First-principles data

Within HSE06 ΔSCF on r2SCAN+rVV10 geometries, a surface Si atom (bonded to H and 3 O; 1.4 Å below the adsorbate-free surface's top heavy atom) beside reacted SiHMe3 (split into C3H9Si (on O) and H (on Si)) on SiO2 (amorphous, dried, strained and exposed Si, free OH: 1.4/nm²) (areal coverage of 0.69 per square nanometer) (remark: its lab check passed, but had no case like this; one small patch, and a learned potential made the glass; the surface is metastable, as it has a lower form; other products may be lower) is found to have a core-level Si 2p3/2 binding energy (from the vacuum level of the adsorbate-free surface, calibrated to one measured line) of 108.59 eV and a core-level Si 2p3/2 binding-energy shift (relative to the substrate's own line) of -0.27 eV. Within LAK ΔSCF on r2SCAN geometries, an O atom (neighbours Ga at 1.82 Å (which has 4 O), Ga at 1.83 Å (4 O); 3.11 Å from the defect) at an O vacancy (charge 0; the missing O was bonded to 2 In, 1 Ga and 1 Zn; nearest metals Ga at 2.0 Å, Zn at 2.5 Å, In at 2.6 Å, In at 2.9 Å and Zn at 3.3 Å) in a-InGaZnO4 at a low density of 4.75 g/cm³ (remark: not checked against measurements; a learned potential made the glass) is found to have a core-level O 1s binding-energy shift (relative to its element's mean in the defect-free film) of -0.42 eV. The reaction O-[C6H11]* + HfCl4 → O-HfCl3* + [C6H11]Cl at a full inhibitor layer of 3-hexyne (bound by hexyne + H* → C6H11*; 2.5 per nm²) on amorphous HfO2 with 6.7×10¹⁴ OH/cm² (simulation cell cross-section 1.19 nm²) was studied in ωB97M-V//r2SCAN+rVV10 (remark: not checked against measurements; from a constrained structure, not a true saddle; one patch of a glass that a learned potential made), where its transition-state energy (relative to the separated reactants) equals 0.41 eV and its activation barrier (from the adsorbed state) equals 2.40 eV. atomic H adsorbed on Ru(0001) precovered with 1.9 chd per nm² (1.59 nm² cell, chd: 1,3-cyclohexadiene) was studied in rev-vdW-DF2, where its shortest bond from adsorbate H to surface Ru equals 1.90 Å.